β-Al2Ca3N4, temperature: 300 by PET-OMAD, anharmonic (SCPH), static frequency at 300 K, on a structure that the potential relaxed and DFT didn't => static ω(Γ) of the lowest optical branch at T = 300 K (SCPH, MLIP) 123 cm^-1